{"compound": "amorphous SiO2", "system": "one CO2 molecule", "method": "rev-vdW-DF2 on r2SCAN+rVV10 geometries", "remark": "not checked against measurements; a learned potential made the glass", "solution energy at the lowest site (from the free gas, negative if bound, median over 5 cells) [eV]": -0.41}